First-principles data

EuMg2Pd (Cmcm) by r2SCAN => bulk elastic modulus 45 GPa
La₂Ir₇ (R-3m, rhombohedral) by r2SCAN => bulk elastic modulus 211 GPa